Calculated properties

Within DFT-HSE06, CoNiAuAgSn₄ (Cm, No. 8) is found to have an average DOS within approximately ±0.2 eV of the Fermi level of 0.373 states/eV per atom.
Within optB86b-vdW, KRuO3 (R-3) (+4.5% biaxial strain in the (0001) plane) (remark: doubtful: the average over energy may be far from the value at the Fermi level itself, and can even change the other way) is found to have an average DOS within approximately ±0.2 eV of the Fermi level of 0.557 states/eV per atom.
Within WC, MgFe3O4 (Pm-3m) (spins parallel) is found to have an average DOS within approximately ±0.2 eV of the Fermi level of 0.650 states/eV per atom, a spin polarisation near the Fermi level of -99.38 % and a largest on-site spin moment of 3.417 Bohr magnetons.
Within DFT (LDA), AuNiIn2 (P3m1) is found to have an average DOS within approximately ±0.2 eV of the Fermi level of 0.494 states/eV per atom and an avg. Fermi velocity vF of 5.599 10⁵ m/s.
Within DFT-PBEsol, CuCdZn2O4 (P3m1) is found to have an average DOS within approximately ±0.2 eV of the Fermi level of 0.520 states/eV per atom, a spin polarisation near the Fermi level of -24.84 % and a largest on-site spin moment of 0.151 Bohr magnetons.
TiPt₂S₃Se₃ (P3m1, No. 156) was studied in DFT (LDA), where its average DOS within approximately ±0.2 eV of the Fermi level equals 0.159 states/eV per atom.
PdO₂F₅ (P1, No. 1) (ε_[001] = +2.4%, uniaxial) was studied in mBEEF, where its average DOS within approximately ±0.2 eV of the Fermi level equals 0.705 states/eV per atom.
Within DFT-r2SCAN, Fe₄Co₂SiGe (P4̄m2, No. 115) ([001], [100] shear strain component = +2.25%) is found to have an average DOS within approximately ±0.2 eV of the Fermi level of 0.604 states/eV per atom, a spin polarisation near the Fermi level of -28.24 %, a largest on-site spin moment of 2.826 Bohr magnetons, a strain energy of 2.621 meV atom⁻¹ and a tangential stress of 3.370 GPa.
Within DFT-PBEsol, ZrMnZn₃Hg (R3m, No. 160) (uniaxial ε_[0001] = +2.4%, ε⊥ = 0) is found to have an average DOS within approximately ±0.2 eV of the Fermi level of 0.519 states/eV per atom, a spin polarisation near the Fermi level of -26.97 %, a largest on-site spin moment of 2.816 Bohr magnetons, a strain energy of 3.831 meV atom⁻¹ and a longitudinal stress in uniaxial tension (+) or compression (−) of 2.923 GPa.
HfVNi4Si4 (Cmmm) was studied in DFT (LDA), where its average DOS within approximately ±0.2 eV of the Fermi level equals 0.684 states/eV per atom.
Y₂RePt₃Si₄ (P4̄m2, No. 115) was studied in r2SCAN+SOC, where its average DOS within approximately ±0.2 eV of the Fermi level equals 0.349 states/eV per atom.
Hf₃Mn₂Pd (P4/mmm, No. 123) (+2% equibiaxial strain in (110)) was studied in r2SCAN+rVV10, where its average DOS within approximately ±0.2 eV of the Fermi level equals 0.417 states/eV per atom.
Within DFT-r2SCAN, Ir4Au5 (I4/mmm) (on the lattice of Ir4Pd5) is found to have an average DOS within approximately ±0.2 eV of the Fermi level of 0.671 states/eV per atom.
Within r2SCAN+SOC, Mn₃Al₅ (P4/mmm, No. 123) is found to have an average DOS within approximately ±0.2 eV of the Fermi level of 0.493 states/eV per atom, a largest on-site spin moment of 2.704 Bohr magnetons and a maximum absolute site-resolved orbital moment m_orb of 0.014 Bohr magnetons.
Within DFT-HSE06, Cu₃AsS₄ (P4̄3m, No. 215) (-2% equibiaxial strain in (111)) is found to have an average DOS within approximately ±0.2 eV of the Fermi level of 0.088 states/eV per atom.
CaLaIr4As4 (P4/mmm) (+4.5% biaxial strain in the (001) plane) was studied in DFT-r2SCAN (remark: doubtful), where its average DOS within approximately ±0.2 eV of the Fermi level equals 0.726 states/eV per atom.